First-principles data

Formula; Space group; Functional; Result
Sc8Ga2Bi; C2/m, no. 12; r2SCAN meta-GGA; "states at the Fermi level per eV per atom of its element (Sc 3d) 0.86; states at the Fermi level per eV per atom of its element (Ga 4s) 0.015; states at the Fermi level per eV per atom of its element (Ga 4p) 0.24; states at the Fermi level per eV per atom of its element (Bi 6s) 0.019; states at the Fermi level per eV per atom of its element (Bi 6p) 0.13"
LaCuAu4Ga2; R-3m, no. 166; r2SCAN meta-GGA; "states at the Fermi level per eV per atom of its element (La 5d) 0.54; states at the Fermi level per eV per atom of its element (La 4f) 0.082; states at the Fermi level per eV per atom of its element (Cu 3d) 0.097; states at the Fermi level per eV per atom of its element (Au 5d) 0.092; states at the Fermi level per eV per atom of its element (Ga 4s) 0.091; states at the Fermi level per eV per atom of its element (Ga 4p) 0.46"
Ba2Au3Zn6; P-62m; r2SCAN meta-GGA; "states at the Fermi level per eV per atom of its element (Ba 5d) 0.73; states at the Fermi level per eV per atom of its element (Au 5d) 0.055; states at the Fermi level per eV per atom of its element (Zn 3d) 0.005"
La2FeC4; Ibam, no. 72; r2SCAN meta-GGA; "states at the Fermi level per eV per atom of its element (La 5d) 0.31; states at the Fermi level per eV per atom of its element (La 4f) 0.092; states at the Fermi level per eV per atom of its element (Fe 3d) 0.89; states at the Fermi level per eV per atom of its element (C 2p) 0.22"
Zr3AgGa3; C2/m, no. 12; r2SCAN meta-GGA; "states at the Fermi level per eV per atom of its element (Zr 4d) 1.02; states at the Fermi level per eV per atom of its element (Ag 4d) 0.096; states at the Fermi level per eV per atom of its element (Ga 4s) 0.008; states at the Fermi level per eV per atom of its element (Ga 4p) 0.17"
TlCr2OsO8; Cmmm, no. 65; r2SCAN+U; "states at the Fermi level per eV per atom of its element (Tl 6s) 0.052; states at the Fermi level per eV per atom of its element (Tl 6p) 0.036; states at the Fermi level per eV per atom of its element (Cr 3d) 0.25; states at the Fermi level per eV per atom of its element (Os 5d) 1.32; states at the Fermi level per eV per atom of its element (O 2p) 0.20"
Nb3VGa2C2; P3m1, no. 156; r2SCAN meta-GGA; "states at the Fermi level per eV per atom of its element (Nb 4d) 0.66; states at the Fermi level per eV per atom of its element (V 3d) 1.15; states at the Fermi level per eV per atom of its element (Ga 4s) 0.004; states at the Fermi level per eV per atom of its element (Ga 4p) 0.15; states at the Fermi level per eV per atom of its element (C 2p) 0.063"
NbCuAuZn; P4mm, no. 99; r2SCAN meta-GGA; "states at the Fermi level per eV per atom of its element (Nb 4d) 1.51; states at the Fermi level per eV per atom of its element (Cu 3d) 0.21; states at the Fermi level per eV per atom of its element (Au 5d) 0.15; states at the Fermi level per eV per atom of its element (Zn 3d) 0.008"
Sr2MgZn4Sn3; P-4m2, no. 115; r2SCAN meta-GGA; "states at the Fermi level per eV per atom of its element (Sr 4d) 0.38; states at the Fermi level per eV per atom of its element (Zn 3d) 0.009; states at the Fermi level per eV per atom of its element (Sn 5s) 0.025; states at the Fermi level per eV per atom of its element (Sn 5p) 0.36"
Y4Ga3Sn; Pmm2, no. 25; r2SCAN meta-GGA; "states at the Fermi level per eV per atom of its element (Y 4d) 0.81; states at the Fermi level per eV per atom of its element (Ga 4s) 0.008; states at the Fermi level per eV per atom of its element (Ga 4p) 0.26; states at the Fermi level per eV per atom of its element (Sn 5s) 0.008; states at the Fermi level per eV per atom of its element (Sn 5p) 0.16"
La2HfIn9; P4/mmm, no. 123; r2SCAN meta-GGA; "states at the Fermi level per eV per atom of its element (La 5d) 0.49; states at the Fermi level per eV per atom of its element (La 4f) 0.11; states at the Fermi level per eV per atom of its element (Hf 5d) 0.74; states at the Fermi level per eV per atom of its element (In 5s) 0.074; states at the Fermi level per eV per atom of its element (In 5p) 0.23"
TaNiSi; Pnma, no. 62; r2SCAN meta-GGA; "states at the Fermi level per eV per atom of its element (Ta 5d) 0.75; states at the Fermi level per eV per atom of its element (Ni 3d) 0.59; states at the Fermi level per eV per atom of its element (Si 3p) 0.15"
Ca2Ni15Al2; R-3m, no. 166; r2SCAN meta-GGA; "states at the Fermi level per eV per atom of its element (Ca 3d) 0.15; states at the Fermi level per eV per atom of its element (Ni 3d) 0.90; states at the Fermi level per eV per atom of its element (Al 3p) 0.20"
NdNiP; P6_3/mmc, no. 194; r2SCAN meta-GGA; "states at the Fermi level per eV per atom of its element (Nd 5d) 0.97; states at the Fermi level per eV per atom of its element (Ni 3d) 0.41; states at the Fermi level per eV per atom of its element (P 3p) 0.21"
Ca2Au2ZnIn3; Cm, no. 8; r2SCAN meta-GGA; "states at the Fermi level per eV per atom of its element (Ca 3d) 0.34; states at the Fermi level per eV per atom of its element (Au 5d) 0.059; states at the Fermi level per eV per atom of its element (Zn 3d) 0.007; states at the Fermi level per eV per atom of its element (In 5s) 0.052; states at the Fermi level per eV per atom of its element (In 5p) 0.41"
MoZnGa2; I4/mmm, no. 139; r2SCAN meta-GGA; "states at the Fermi level per eV per atom of its element (Mo 4d) 0.27; states at the Fermi level per eV per atom of its element (Zn 3d) 0.009; states at the Fermi level per eV per atom of its element (Ga 4s) 0.001; states at the Fermi level per eV per atom of its element (Ga 4p) 0.026"
BaPdPt2Si2; P-3m1, no. 164; r2SCAN meta-GGA; "states at the Fermi level per eV per atom of its element (Ba 5d) 0.45; states at the Fermi level per eV per atom of its element (Pd 4d) 0.28; states at the Fermi level per eV per atom of its element (Pt 5d) 0.28; states at the Fermi level per eV per atom of its element (Si 3p) 0.49"
Rh4Zn3In; R-3m; r2SCAN meta-GGA; "states at the Fermi level per eV per atom of its element (Rh 4d) 0.59; states at the Fermi level per eV per atom of its element (Zn 3d) 0.017; states at the Fermi level per eV per atom of its element (In 5s) 0.051; states at the Fermi level per eV per atom of its element (In 5p) 0.18"
BaCuSn2; Cmcm, no. 63; r2SCAN meta-GGA; "states at the Fermi level per eV per atom of its element (Ba 5d) 0.42; states at the Fermi level per eV per atom of its element (Cu 3d) 0.057; states at the Fermi level per eV per atom of its element (Sn 5s) 0.024; states at the Fermi level per eV per atom of its element (Sn 5p) 0.30"
Ti2Si; Pnma; r2SCAN meta-GGA; "states at the Fermi level per eV per atom of its element (Ti 3d) 1.06; states at the Fermi level per eV per atom of its element (Si 3p) 0.094"
LuNi4P2; P4_2/mnm, no. 136; r2SCAN meta-GGA; "states at the Fermi level per eV per atom of its element (Lu 5d) 0.49; states at the Fermi level per eV per atom of its element (Lu 4f) 0.004; states at the Fermi level per eV per atom of its element (Ni 3d) 0.78; states at the Fermi level per eV per atom of its element (P 3p) 0.36"
Y8PtSe3S4; R-3m, no. 166; r2SCAN meta-GGA; "states at the Fermi level per eV per atom of its element (Y 4d) 0.59; states at the Fermi level per eV per atom of its element (Pt 5d) 0.059; states at the Fermi level per eV per atom of its element (Se 4p) 0.060; states at the Fermi level per eV per atom of its element (S 3p) 0.052"
SrPd5Si2; Immm, no. 71; r2SCAN meta-GGA; "states at the Fermi level per eV per atom of its element (Sr 4d) 0.35; states at the Fermi level per eV per atom of its element (Pd 4d) 0.24; states at the Fermi level per eV per atom of its element (Si 3p) 0.49"
Ti6NSe2; C2/m, no. 12; r2SCAN meta-GGA; "states at the Fermi level per eV per atom of its element (Ti 3d) 0.73; states at the Fermi level per eV per atom of its element (N 2p) 0.026; states at the Fermi level per eV per atom of its element (Se 4p) 0.035"
TiV12Mo6; P-1, no. 2; r2SCAN meta-GGA; "states at the Fermi level per eV per atom of its element (Ti 3d) 0.92; states at the Fermi level per eV per atom of its element (V 3d) 1.12; states at the Fermi level per eV per atom of its element (Mo 4d) 0.47"
MoPt2-type VPt2; -; r2SCAN meta-GGA; "states at the Fermi level per eV per atom of its element (V 3d) 0.85; states at the Fermi level per eV per atom of its element (Pt 5d) 0.28"
K3Na2AgF9; C2/m; r2SCAN meta-GGA; "states at the Fermi level per eV per atom of its element (Ag 4d) 0.96; states at the Fermi level per eV per atom of its element (F 2p) 0.71"
Hf5FeSn3; P6_3/mcm, no. 193; r2SCAN meta-GGA; "states at the Fermi level per eV per atom of its element (Hf 5d) 0.80; states at the Fermi level per eV per atom of its element (Fe 3d) 0.38; states at the Fermi level per eV per atom of its element (Sn 5s) 0.009; states at the Fermi level per eV per atom of its element (Sn 5p) 0.11"
Sc3AuGa2; P4/mmm; r2SCAN meta-GGA; "states at the Fermi level per eV per atom of its element (Sc 3d) 0.81; states at the Fermi level per eV per atom of its element (Au 5d) 0.14; states at the Fermi level per eV per atom of its element (Ga 4s) 0.033; states at the Fermi level per eV per atom of its element (Ga 4p) 0.22"
Ti4CrIn3; P4/mmm; r2SCAN meta-GGA; "states at the Fermi level per eV per atom of its element (Ti 3d) 0.85; states at the Fermi level per eV per atom of its element (Cr 3d) 0.40; states at the Fermi level per eV per atom of its element (In 5s) 0.010; states at the Fermi level per eV per atom of its element (In 5p) 0.16"
Y2AuIn; Amm2; r2SCAN meta-GGA; "states at the Fermi level per eV per atom of its element (Y 4d) 0.82; states at the Fermi level per eV per atom of its element (Au 5d) 0.067; states at the Fermi level per eV per atom of its element (In 5s) 0.014; states at the Fermi level per eV per atom of its element (In 5p) 0.42"
CaYGa4; P6/mmm; r2SCAN meta-GGA; "states at the Fermi level per eV per atom of its element (Ca 3d) 0.21; states at the Fermi level per eV per atom of its element (Y 4d) 0.46; states at the Fermi level per eV per atom of its element (Ga 4s) 0.005; states at the Fermi level per eV per atom of its element (Ga 4p) 0.18"